First-principles data

Formula, Symmetry, System, Functional, Result, observed
Sc7YC6, R3, -, r²SCAN+rVV10, ρ 4.10 g/cc; E_hull (compound itself excluded from the hull) 28 meV/atom; cohesion energy 6.34 eV atom⁻¹, -
cubic ZnS, -, -, r²SCAN+rVV10, formation enthalpy -0.97 eV atom⁻¹, formation enthalpy = -203 kJ/mol (β)
NiPt3Zn4, P2/m, (001) surface, RPBE, adsorption energy of atomic carbon at the GGA-RPBE level 3.69 eV; RPBE-calculated adsorption energy E_ads for CH3 0.96 eV; DFT-RPBE adsorption energy of atomic carbon minus that of CH3 2.73 eV, -
Ba2MgAu3, Pmmn, -, r2SCAN, compression modulus 42 GPa, -
Co15RuAl15B, Pc, -, r2SCAN, formation enthalpy -0.48 eV atom⁻¹, -
RhIn3O6 (111), Ia-3, -, r2SCAN, IP 5.06 eV, -
Si4O7Te, Cm, -, HSE06, calculated bandgap energy 4.56 eV, -
MgTlLiNaSbSe4, R3m, -, r2SCAN, ρ 5.05 g/cc; E_hull (compound itself excluded from the hull) 32 meV/atom; cohesion energy 3.07 eV atom⁻¹, -
TiAlInZnN4, Pc, -, r2SCAN, ρ 5.22 g/cc; E_hull (compound itself excluded from the hull) 21 meV/atom; cohesion energy 4.86 eV atom⁻¹, -
GeAs, C2/m, (100) surface, r2SCAN, IP 5.47 eV, -
rhombohedral BN, -, -, r²SCAN+D4, compression modulus 143 GPa, "bulk modulus = 33.4 GPa (rhombohedral, energy-dispersive XRD)"
Cs2Hf11TaTe8, Cmmm, -, r²SCAN+rVV10, cell volume per atom 28.9 Å^3/atom, -
Ca11Si4O19, Cm, -, r2SCAN, formation enthalpy -3.25 eV atom⁻¹, -
Zr3Sc2N6, C2/m, "neutral nitrogen-site vacancy, N-rich", r2SCAN, formation enthalpy 2.88 eV, -
CuFeS2, Pmc21, "(010) surface, slab: large", the study of adsorption in HSE06 (starting from r²SCAN's structures), CO adsorption energy (HSE06) -0.49 eV, -
AlOF, Pnma, -, HSE06, calculated Eg^dir 7.84 eV, -
In2Se3, Cm, -, r²SCAN+rVV10, formation enthalpy -0.67 eV atom⁻¹, In2Se3 (phase not stated): formation enthalpy = -82 kcal/mol (298 K)
WLaSbO6, P2_1/c, -, PBEsol, compression modulus 65 GPa, -
Hf2Ge, I4/mcm, -, r2SCAN, compression modulus 142 GPa, -
HfZr3N2, P-3m1, (10-12) surface, r2SCAN, E_surf 2.10 J/m2, -
In3Se4, P-3m1, -, r²SCAN+rVV10, net magnetic moment μ 0.00 μB/atom, -
La2Pt, Pnma, -, r2SCAN, net magnetic moment μ 0.09 μB/atom, -
AlBeKTe3, C2/c, -, r²SCAN+rVV10, cell volume per atom 30.6 Å^3/atom, -
CoFeB (101), P4/mbm, -, r2SCAN, E_surf 2.65 J/m2, -